Calculated properties

According to HSE06 on r2SCAN geometries, an O atom (bonded to 1 In, 1 Ga and 2 Zn; 3.97 Å from the defect) at an O vacancy holding one H (charge -1; as H on metal; the missing O was bonded to 2 Ga and 1 Zn; nearest metals Zn at 1.6 Å, Ga at 1.8 Å, Ga at 1.9 Å, Zn at 3.2 Å and In at 3.3 Å) in InGaZnO₄ in the amorphous state (remark: such values missed their lab check; a learned potential made the glass; it may ionize in a larger cell; metals trap two of the electrons, and in HSE06 such forms are almost never as stable as charge +1) has a ¹⁷O QCC (C_Q) of 2.98 MHz. According to LAK on r2SCAN geometries, an O atom (neighbours Ga at 1.83 Å (which has 4 O), Ga at 1.93 Å (4 O), In at 2.20 Å (5 O); 3.68 Å from the defect) at interstitial H (charge -1; as H on metal; nearest metals Ga at 1.8 Å, In at 1.8 Å, Zn at 2.5 Å, In at 2.8 Å and Ga at 2.8 Å) in amorphous In-Ga-Zn-O (In:Ga:Zn = 4:2:3) (remark: such values missed their lab check; a learned potential made the glass; usually not the lowest form at this charge) has a ¹⁷O QCC (C_Q) of 4.79 MHz and an asymmetry parameter η of the electric field gradient tensor of 0.39. At the LAK on r2SCAN geometries level, an O atom (bonded to 2 In and 1 Ga; 2.97 Å from the defect) at interstitial H (charge -1; as H on metal; nearest metals Ga at 1.6 Å, In at 2.1 Å, Ga at 2.9 Å, Ga at 3.3 Å and Ga at 3.7 Å) in amorphous In-Ga-Zn oxide (In:Ga:Zn = 2:1:1) (remark: such values missed their lab check; a learned potential made the glass; usually not the lowest form at this charge; includes a lasting rearrangement of the glass) shows a ¹⁷O QCC (C_Q) of 4.35 MHz. According to r2SCAN meta-GGA, an O atom (bonded to 3 In; to 2 In and 1 Ga without the defect; 2.82 Å from the defect) at interstitial H (charge -1; as a hydroxyl; nearest metals Ga at 2.4 Å, In at 2.7 Å, In at 2.8 Å, In at 2.8 Å and In at 3.2 Å) in non-crystalline In-Ga oxide of metal composition In:Ga = 2:1 (remark: such values missed their lab check; a learned potential made the glass; it may ionize in a larger cell; metals trap two of the electrons, and in HSE06 such forms are almost never as stable as charge +1) has a ¹⁷O QCC (C_Q) of 6.06 MHz and an asymmetry parameter η of the electric field gradient tensor of 0.29. According to LAK on r2SCAN geometries, an O atom (bonded to 3 In and 1 Ga; to 2 In and 1 Ga without the defect; 3.72 Å from the defect) at interstitial H (charge +1; as a hydroxyl; nearest metals In at 2.7 Å, In at 2.8 Å, In at 2.9 Å, In at 3.0 Å and In at 3.1 Å) in amorphous In-Ga-Zn-O (In:Ga:Zn = 4:1:1) (remark: such values missed their lab check; a learned potential made the glass; includes a lasting rearrangement of the glass) has a ¹⁷O QCC (C_Q) of 3.22 MHz. According to LAK on r2SCAN geometries, an O atom (bonded to 3 In and 1 Ga at 1.90 to 2.49 Å) in non-crystalline In-Ga oxide of metal composition In:Ga = 3:1 (no defects, quench #2) (remark: such values missed their lab check; a learned potential made the glass; the sign means little, as η is near 1) has a ¹⁷O QCC (C_Q) of -2.28 MHz. At the LAK on r2SCAN geometries level, an O atom (of a hydroxyl; neighbours Zn at 2.01 Å (which has 5 O), Zn at 2.05 Å (4 O), Zn at 2.12 Å (5 O); H at 0.976 Å; 0.98 Å from the defect) at an O vacancy holding two H (charge +2; as one H on metal and a hydroxyl; the missing O was bonded to 4 Zn; nearest metals Zn at 2.0 Å, Zn at 2.3 Å, Zn at 2.3 Å, Zn at 2.3 Å and Zn at 3.5 Å) in amorphous In-Ga-Zn-O (In:Ga:Zn = 1:1:4) (remark: such values missed their lab check; a learned potential made the glass) shows a ¹⁷O QCC (C_Q) of -6.14 MHz and an asymmetry parameter η of the electric field gradient tensor of 0.36. According to r2SCAN meta-GGA, an O atom (bonded to 2 In and 2 Zn at 2.07 to 2.24 Å) in amorphous In-Ga-Zn-O (In:Ga:Zn = 5:1:6) (no defects, quench #4) (remark: such values missed their lab check; a learned potential made the glass) has a ¹⁷O QCC (C_Q) of -3.83 MHz and an asymmetry parameter η of the electric field gradient tensor of 0.68.